Q: What does r2SCAN+rVV10 give for a free-standing (001) slab of monoclinic (P21/c) ZrO2 with 6 cation layers (with 1 × (O replaced by NH) on each face per 27 Å² cell) (remark: not checked against measurements; sensitive to the arrangement of H; the k-mesh can miss a band edge)?
A: The electron affinity (from the bulk band edge, mean of both faces) is 2.50 eV.

Task: estimate the ωB97M-V//ωB97X-D3(BJ) result for gaseous RuCp⁻ (quintet, anion of: (cyclopentadienyl)ruthenium) (remark: the singlet is spin-contaminated, so the true gap may differ much; a ground state's spin is unsure).
Answer: electronic energy of the singlet relative to the quintet 0.31 eV

Task: estimate the DFT (r2SCAN) result for an In atom (bonded to 6 O; 3.79 Å from the defect) at an O vacancy holding one H (charge -1; as H on metal; the missing O was bonded to 1 In and 3 Zn; nearest metals Zn at 1.6 Å, Zn at 1.8 Å, In at 2.0 Å, Zn at 2.1 Å and Zn at 3.5 Å) in amorphous mixed oxide of indium, gallium and zinc in the atomic proportions 1:1:4 (remark: such values missed their lab check, which had only other elements; a learned potential made the glass; it may ionize in a larger cell; metals trap two of the electrons, and in HSE06 such forms are almost never as stable as charge +1; the sign means little, as η is near 1).
Answer: quadrupole coupling C_Q of ¹¹⁵In 119 MHz and field-gradient asymmetry η 0.97

Task: estimate the DD-PBE0 result for an O vacancy binding two H atoms in a-InGaZnO4 (Fermi level at the conduction band minimum, against ½O2 and ½H2) (remark: a learned potential made the glass; not checked against measurements).
Answer: standard deviation over sites of the formation energy (charge +2) 0.41 eV

Task: estimate the DFT (r2SCAN) result for a Ga atom (bonded to 4 O; 3.14 Å from the defect) at an O vacancy (charge +2; the missing O was bonded to 3 Ga; nearest metals Ga at 2.0 Å, Ga at 2.2 Å, Ga at 2.4 Å, Zn at 3.1 Å and Ga at 3.1 Å) in amorphous Ga-Zn-O with Ga:Zn = 2:1 (remark: such values missed their lab check; a learned potential made the glass).
Answer: quadrupole coupling C_Q of ⁷¹Ga 17.3 MHz and field-gradient asymmetry η 0.33

Q: What does harmonic transition-state theory on r2SCAN+rVV10//rev-vdW-DF2 give for the reaction Ta(NH3)F* → Ta(NH3)* + F* on N-terminated ε-TaN(10-11) (remark: the same calculation in rev-vdW-DF2 missed its lab check on barriers)?
A: The log10 of the forward rate constant in s⁻¹ (200 °C) is 1.7, the log10 of the forward rate constant in s⁻¹ (300 °C) is 3.6, the log10 of the forward rate constant in s⁻¹ (400 °C) is 4.9 and the log10 of the backward rate constant in s⁻¹ (300 °C, per site at unit coverages) is 5.9.

Task: estimate the hybrid DFT (HSE06) result for Ta on Sb's site in rhombohedral Sb2Te3 in R-3m.
Answer: distance from the Ta atom to its nearest neighbour, Te (charge +2) 2.79 Å, displacement of the Ta atom from the lattice site (charge +2) 0.22 Å, distance from the Ta atom to its nearest neighbour, Te (charge +1) 2.80 Å, displacement of the Ta atom from the lattice site (charge +1) 0.20 Å, distance from the Ta atom to its nearest neighbour, Te (charge 0) 2.81 Å and displacement of the Ta atom from the lattice site (charge 0) 0.19 Å

Task: estimate the CCSD(T)//ωB97X-D3(BJ) result for the gas-phase dissociative ionization e⁻ + BClI → BI⁺ + Cl + 2 e⁻ (remark: not checked against measurements).
Answer: thermochemical threshold energy at 0 K 12.81 eV

Task: estimate the scalar-relativistic CCSD(T) result for an isolated system of one neutral sulfur atom and one neutral copper atom (lowest electronic state found, classical scattering by the repulsive part of the potential, by centre-of-mass energy) (remark: not checked against measurements; less sure, as one determinant describes the pair poorly).
Answer: momentum-transfer cross section (at 3000 eV) 0.443 Å²

Q: What does ωB97M-V//r2SCAN+rVV10 give for the reaction Hf(hfac)4* → Hf vacancy + Hf(hfac)4(g) at a top Hf atom (originally bonded to 6 F) on amorphous HfOF2 (1.39 nm² cell) (remark: not checked against measurements; a state may be metastable; crowded by its periodic images; one site of one small amorphous model)?
A: The desorption energy of the etch product is 2.31 eV.

Q: What does harmonic transition-state theory on rev-vdW-DF2 give for the reaction Ir(MeCp)(chd)* + O* → Ir(cyclo[CH2CHCHCHCHCH])(MeCp)* + OH* on Ir(211) (chd: 1,3-cyclohexadiene) (remark: this method missed its lab check on barriers; a much lower path may exist)?
A: The log10 of the forward rate constant in s⁻¹ (200 °C, per site at unit coverages) is -5.7, the log10 of the forward rate constant in s⁻¹ (300 °C, per site at unit coverages) is -2.6 and the log10 of the forward rate constant in s⁻¹ (400 °C, per site at unit coverages) is -0.4.

Q: What does B3LYP-D4/C-PCM give for the transition state in the aqueous cleavage of the Ge-Si bond of GeH2(OH)-SiH3 (a cluster model of SiGe) by HF (3 further explicit waters, etchant at 1 mol/L, direct path with no adduct; at this point: Ge-F forms, Ge-Si breaks and 4 H transfers)?
A: The Ge-Si distance (bond to the leaving group) is 3.605 Å, the magnitude of the imaginary frequency is 670 cm-1, the Ge-F distance (forming bond) is 1.801 Å and the angle between the forming bond and the bond to the leaving group is 163 degrees.